Task: estimate the DFT-PBEsol result for orthorhombic CdSiAsN (I212121) (remark: without LO-TO splitting).
Answer: ω_max(Γ) 885 cm⁻¹

Task: estimate the MACE-MPA-0 (machine-learned potential) result for tetragonal Sr2Pd4As3Pb (P-4m2) (-2.25% biaxial strain in the (110) plane).
Answer: strain energy 6.176 meV per atom and direction-averaged in-plane stress σ_ip (positive for tension) -2.022 GPa

Task: estimate the r²SCAN-L result for tetragonal Sr4TeSe3 (P4/mmm) (remark: doubtful: it includes the strain energy of another functional's geometry).
Answer: formation energy from the elements -2.16 eV/atom

Task: estimate the DFT-PBEsol result for orthorhombic In2Al3As4Sb (Imm2).
Answer: minimum optical phonon frequency ω_min at the Γ point (imaginary modes negative) 38.02 cm⁻¹